First-principles data

1. ordered Mo₀.₅W₀.₅Co₂Ni (Cmmm), under biaxial strain of +1.2% in the (010) plane: EAM (force field) (remark: doubtful: it relaxed to a cell whose proportions differ from the given one's by over 8%) energy relative to the unstrained cell 1.413 meV/atom, mean in-plane stress, positive in tension 1.417 GPa
2. Fe3CoPtNi (P4mm): AM05 volume 11.7 Å³ per atom
3. ordered Mg₀.₁₂₅Zn₀.₈₇₅S₀.₆₂₅Se₀.₃₇₅ (P3m1): DFT-r2SCAN hole mass (harmonic mean over directions) 0.450 m_e
4. 1T-zirconium disulfide: r²SCAN+D3(BJ) elastic constant C33 38.64 GPa, elastic constant C44 10.18 GPa, Poisson's ratio (Hill average) 0.222